Simulation summary

crystal; space group; system; theory; remark; result
Hf2TiCrN4; I-4m2; Fe substituting for Cr, 1 in 4; PET-OMat-S (machine-learned potential); -; substitution energy E_sub 0.43 eV
SrCu₂SiS₄; I4̄2m; point defect In_{Si}, sublattice concentration 1/4; WC; doubtful: the moment doesn't fit the electron count, so bands are partly filled on this k-mesh; "total magnetization of the cell 0.812 μB; max. atomic spin moment ms 0.052 μB"
Nb₄Ru; C2/m; (100) face, 12.9 Å slab; r2SCAN; -; "mean nearest-neighbour (NN) spacing 2.621 Å; film thickness t from the outermost nuclear positions 11.29 Å; minimum distance between any two atoms 2.466 Å"
ScAgAs₂; -; (101)-oriented film, with a thickness of about 11 Å, orientation given in the ordered crystal's own axes; PBEsol; -; mean density of states in a window of roughly ±0.2 eV centred on EF 0.426 states/eV per atom
PoSbBr; P3m1; ultrathin sheet, 2L; HISS+SOC; -; calculated lowest direct bandgap 0.192 eV
CuI2O6; P21; Au substituting for Cu, 1 in 4; PBEsol; -; "total magnetization of the cell 2 μB; max. atomic spin moment ms 0.511 μB"
Ti₃SnC; C2/m; point defect Ta_{Ti} (site 2 of 2), sublattice concentration 1/18; optB88-vdW; -; mean density of states in a window of roughly ±0.4 eV centred on EF 0.945 states/eV per atom
Rh3CoRu3Ti; Pmm2; -; r2SCAN; doubtful: it includes the strain energy of another functional's geometry; formation energy -0.10 eV per atom
TiAu₄; I4/m; (100) face, 12.9 Å slab; r2SCAN; -; work function φ 5.04 eV
Y2ZrAs3; I4/mmm; (110) surface, 8.4 Å film; PBEsol; -; E_surf 0.73 J/m^2
Y₂Zn₂Al; P4/mbm; (100) face, 6.9 Å slab; WC; doubtful: it includes the strain energy of another functional's geometry; E_surf 1.51 J/m^2
Zr₃S₄Te₂; P3m1; -; TM; -; mean density of states in a window of roughly ±0.4 eV centred on EF 0.270 states/eV per atom